formula & space group & case & method & remark & result \\
\hline
RuF₃ on Al-terminated RuAl(100) & - & - & detailed balance with unit sticking on r2SCAN+rVV10//rev-vdW-DF2 & the same calculation in rev-vdW-DF2 missed its lab check on binding energies; some starts fell apart, so it may be short-lived & common logarithm of the desorption rate coefficient k_des in s⁻¹ at 200 °C -47.1; common logarithm of the desorption rate coefficient k_des in s⁻¹ at 300 °C -35.5; common logarithm of the desorption rate coefficient k_des in s⁻¹ at 400 °C -27.5 \\
α-quartz SiO₂ & - & Asᵢ & DD-RSH-CAM & a lower state may be missing; a further charge may be stable; this method missed its lab check & most positive thermodynamically stable charge state 3 e; lowest stable net charge -3 e \\
Al₃O₃N glass & - & reaction Al-O + H2O → Al-OH + H-O of one molecule with one Al-O bond, one 1.74 Å Al-O bond singled out for a low TS, attacked Al center bearing 3 O and 1 N, outgoing O attached to 3 Al with its other bonds 117° and 126° from the one that breaks & r2SCAN+rVV10 & barely checked against measurements; a learned potential made the glass; other bonds change too; probably about 0.2 eV too low, to judge by coupled cluster on molecules; the search is unsure in glasses with a metal; includes the molecule's move from another atom, where it may react more easily; the attacked bond doesn't fully break & energy barrier relative to the most stable pre-reaction complex at the bond 0.71 eV \\
gas-phase reaction Mo(vinyl)F5 → MoF5 + vinyl & - & - & CCSD(T)//PBE0-D3(BJ) & not checked against measurements & bond dissociation enthalpy (BDE) at 298 K 140.5 kJ mol⁻¹ \\
4H-SiC & - & nearest-neighbor Hᵢ–P_Si pair, Si_h site, net magnetic moment 1 μB at q = +1 and 0 μB at q = 0, not the lowest-energy form but a metastable one at q = +1 & DD-r2SCAN & one charge is never the lowest (negative U); such values missed their lab check & Franck–Condon energy E_FC in final charge state +1, from the ground-state geometry of initial charge state 0 0.78 eV; S (q = +1, from the q = 0 geometry) 12; energy of the effective phonon mode at charge +1, 1D configuration coordinate for the +1/0 transition 59 meV; Franck–Condon energy E_FC in final charge state 0, from the ground-state geometry of initial charge state +1 0.83 eV; S (q = 0, from the q = +1 geometry) 11; energy of the effective phonon mode at charge 0, 1D configuration coordinate for the +1/0 transition 73 meV \\
SiH₃N(CH₃)₂ adsorbed on the Si-terminated (10-11) surface of hexagonal MoSi₂ & - & - & detailed balance with unit sticking on optB88-vdW//rev-vdW-DF2 & the same calculation in rev-vdW-DF2 missed its lab check on binding energies & common logarithm of the desorption rate coefficient k_des in s⁻¹ at 200 °C 10.1; common logarithm of the desorption rate coefficient k_des in s⁻¹ at 300 °C 11.3; common logarithm of the desorption rate coefficient k_des in s⁻¹ at 400 °C 12.1 \\
1T-PdTe₂ & - & after r2SCAN structural relaxation & r2SCAN + Boltzmann transport with a constant mean free path & this method missed its lab check; without dispersion, so weakly bound layers or chains may lie too far apart & apparent Hall density at T = 295 K based on the magnitude of the average R_H 1.38 ×10²² cm⁻³; Hall mobility μ_H at 295 K per nanometer of mean free path 3.22 cm² V⁻¹ s⁻¹ \\
anatase TiO₂ & I4₁/amd, no. 141 & Fe_Ti, charge +2, spin 2, about Cs symmetry, nucleus: O with 1 Fe at 1.84 Å and 2 Ti at 1.98 Å, 1.84 Å from the atom with the most spin & HSE06 & a lower, rearranged state exists & smallest-magnitude principal value of the ¹⁷O hyperfine tensor -2.32 MHz; principal component of A(¹⁷O) with the second-largest magnitude 6.61 MHz; largest-magnitude principal value of the ¹⁷O hyperfine tensor -12.6 MHz; core contribution to the ¹⁷O Fermi contact term 0.42 MHz \\
amorphous 1:3:2 indium-gallium-zinc oxide & - & O atom (bonded to 1 In, 1 Ga and 1 Zn; 2.28 Å from the defect) at an O vacancy (charge +2; the missing O was bonded to 3 Ga; nearest metals Ga at 1.9 Å, Ga at 1.9 Å, Ga at 2.4 Å, Zn at 2.7 Å and Zn at 3.1 Å) & LAK on r2SCAN geometries & such values missed their lab check; a learned potential made the glass; the sign means little, as η is near 1 & ¹⁷O C_Q 5.08 MHz \\
the gas-phase dissociation AlMe2(OSiH3)⁺ → AlMe2 + SiH3O⁺ (rearranged) & - & - & ωB97M-V//ωB97X-D3(BJ) & not checked against measurements & energy of dissociation at 0 K 2.89 eV \\
GaN & P6₃mc, no. 186 & recoiling Ga atom, wurtzite (B4), 4-fold coordinated by N, 192-atom box at 0 K, initial momentum about 3° from antiparallel to one atom-to-neighbor bond vector, 67° from the bond vector toward a neighbor, polar angle 72° from the c axis, with the Ga atom 4.3 Å ahead lying 1.3 Å off the recoil axis & r2SCAN molecular dynamics & not checked against measurements & displacement threshold energy E_d for creating a stable defect of any kind 23.7 eV; E_d (Frenkel defect, not necessarily of the primary knock-on atom) 23.7 eV \\
fluorine-terminated bixbyite-type In₂O₃(111) with a F surface density of 3.4 nm⁻² & - & reaction In* + F* + SiI4(g) → InI* + SiFI3(g) at a top In atom (originally bonded to 3 O and 3 F), 1.78 nm² surface cell & HSE06-D3(BJ)//r2SCAN+rVV10 & not checked against measurements & energy of reaction for ligand uptake -1.34 eV \\